Computed values

crystal	symmetry	functional	remark	heat of formation [eV per atom]	measured
SnPb5SiO8	Imm2	MACE-MPA-0+D3(BJ) (machine-learned potential)	-	-1.67	-
Al3As2P	P3m1	PET-OMat-S+D3(BJ) (machine-learned potential)	-	-0.46	-
TaMnCoAl	F-43m	DFT (r2SCAN)	-	-0.33	-
CsBaIrH6	F-43m	r²SCAN+SOC	-	-0.58	-
YGa4AlAs6	P3m1	r²SCAN+D3(BJ)	-	-0.54	-
TaNb2Se6H3	Cm	SevenNet-0+D3(BJ) (machine-learned potential)	-	-0.71	-
SrRu2SiP	I4mm	AM05	-	-0.80	-
MgYGaO4	Imma	DFT (LDA)	doubtful: it includes the strain energy of another functional's geometry	-2.99	-
TeO3	Pnna	DFT (r2SCAN)	-	-0.89	TeO3 (R-3c): formation enthalpy = -83.6 kcal/mol, or -0.906 eV/atom
SrNiRuGe2	I-4m2	GAM	-	-0.21	-
Zr3PbO8	C222	SevenNet-l3i5 (machine-learned potential)	-	-2.68	-
Sc3ZnC	Pm-3m	DFT (r2SCAN)	-	-0.55	-
AcLuS3	Cmcm	hybrid DFT (HSE06)	-	-2.39	-
SrCaLaTaO6	Cm	OFR2	-	-3.19	-
Na2RbRhCl6	R3	optB88-vdW	doubtful: it includes the strain energy of another functional's geometry	-1.56	-
ZrNbTi2Si4	Pm	optPBE-vdW	-	-0.67	-
Hf2SnS2Se4	P3m1	HSE06+D3(BJ)	-	-1.25	-
In3Al2N4Sb	R3m	r²SCAN+SOC	doubtful: it includes the strain energy of another functional's geometry	-0.43	-
TaZnAl2	I-4m2	hybrid DFT (HSE06)	doubtful: it includes the strain energy of another functional's geometry	-0.22	-
Ta2RhAl3	P6_3/mmc	SevenNet-l3i5 (machine-learned potential)	-	-0.59	-
MgNbCuNi	F-43m	DFT (PBEsol)	-	-0.04	-
YNiSi2	R-3m	OFR2	-	-0.79	-
Cd3ZnSe2Te2	R3m	DFT (LDA)	-	-0.45	-
Al5P2Sb3	R3m	hybrid DFT (HSE06)	-	-0.38	-
OsPdAs	F-43m	RPA@r²SCAN	-	0.15	-
AgIn2BiS2	I-4m2	DFT (LDA)	-	-0.26	-
Cs2Li2OIBr	I4mm	hybrid DFT (HSE06)	-	-1.42	-
AgMnInTe3	P1	DFT (LDA)	doubtful: it includes the strain energy of another functional's geometry	-0.02	-
MgCdTe2	Amm2	rSCAN	doubtful: it includes the strain energy of another functional's geometry	-0.73	-
TaCoAl	Imma	DFT (LDA)	doubtful: it includes the strain energy of another functional's geometry	-0.41	-
CaAg2In	P4/mmm	DFT (LDA)	-	-0.24	-
Hf3Ge3N8	R-3m	SevenNet-l3i5 (machine-learned potential)	-	-0.75	-